Q: What does PBEsol+D3(BJ) give for Si3C in P-3m1?
A: The D(E) averaged from about 0.4 eV below to about 0.4 eV above E_F is 0.191 states/eV per atom.